DFT results

1. rhombohedral IGZO (space group R3m), Ge at the Ga position, ordered model, q = +1, n_def = 1×10²⁰ cm⁻³, T = 300 K, BTE-RTA without phonon-carrier scattering: r2SCAN + T-matrix and Boltzmann transport (remark: this method missed its lab check on dopants that give free carriers; the defect's scattering is probably a little low; the real, disordered material conducts heat much less well) phonon mean free path at 50% cumulative thermal conductivity 150 nm